According to one-shot HSE06 on r2SCAN+rVV10 orbitals and geometries, a free-standing (100) film of 6 cation layers cut from non-polar orthorhombic (Pbcn) ZrO2 (indexed on a 5.0 × 5.6 × 5.2 Å cell, bare) (remark: not checked against measurements; the Pbcn crystal isn't quite a minimum; it may have no barrier to the lower form; only metastable; the k-mesh can miss a band edge) has an electron affinity measured from the bulk EC to the mean of the two surface vacuum levels of 2.30 eV. According to one-shot HSE06 on r2SCAN+rVV10 orbitals and geometries, an isolated TiO2(101) slab of 6 cation layers cleaved from bulk anatase (I41/amd) (2 × 1 lateral supercell, no passivation, Sr_Ti ×1 and V_O ×1 per 39 Å² cell, dopants in the outermost cation plane) (remark: not checked against measurements; includes a lasting rearrangement of the host; one-shot gaps come out too wide in this compound; the k-mesh can miss a band edge) has an electron affinity (EA) at the face closest to the dopants of 2.21 eV, an E_vac − E_CBM at the far surface of 4.24 eV and a computed band gap (counting any surface states) of 4.12 eV. At the one-shot HSE06 on r2SCAN+rVV10 orbitals and geometries level, a Pca2_1 Hf0.5Zr0.5O2 (101) slab in vacuum (4 cation layers) (1 O²⁻ per 74 Å² in excess on the positive surface with an equal deficit on the negative surface, 1×2 cell, Hf and Zr occupying alternate planes, polar along c) (remark: not checked against measurements; it may have no barrier to the lower form; only metastable; the k-mesh can miss a band edge) shows an electron affinity of the P+ face measured from the bulk EC of 1.97 eV and an electron affinity of the P− face measured from the bulk EC of 1.95 eV. According to one-shot HSE06 on r2SCAN+rVV10 orbitals and geometries, a free-standing rutile (P42/mnm) TiO2(100) slab with 6 cation layers (2×2 supercell, on each face 1 × (3 O → 2 N) per 54 Å²) (remark: not checked against measurements; one-shot gaps come out too wide in this compound; the k-mesh can miss a band edge) has an electron affinity referenced to the higher of the slab's two vacuum levels of 4.21 eV, an EA (lower-vacuum-level face) of 4.17 eV and a computed band gap (counting any surface states) of 3.59 eV. According to one-shot HSE06 on r2SCAN+rVV10 orbitals and geometries, a free-standing (0001) La2O3 slab (hexagonal, P-3m1) comprising 4 cation layers (p(2×2), 2 peroxide-forming O adatoms on each face per 53 Å² cell, hkl on a = 3.9, b = 3.9, c = 6.1 Å) (remark: not checked against measurements; the k-mesh can miss a band edge) has an electron affinity measured from the bulk EC to the mean of the two surface vacuum levels of 0.73 eV. At the one-shot HSE06 on r2SCAN+rVV10 orbitals and geometries level, a free-standing (111) film of 5 cation layers cut from cubic (fluorite, Fm-3m) CeO2 (with 3 × (O replaced by 2 F) on each face per 51 Å² cell) (remark: not checked against measurements; one-shot gaps come out too wide in this compound; the k-mesh can miss a band edge) shows an Eea averaged over the two sides of 4.21 eV and a computed band gap (counting any surface states) of 4.05 eV. According to one-shot HSE06 on r2SCAN+rVV10 orbitals and geometries, a Pca2_1 HfO2 (101) slab in vacuum (8 cation layers) (c-axis polarization, 3 H2O added to each side of the slab, in-plane cell area 36 Å²) (remark: not checked against measurements; it may have no barrier to the lower form; sensitive to the arrangement of H; only metastable; the k-mesh can miss a band edge) has an electron affinity of the P+ face measured from the bulk EC of -0.53 eV.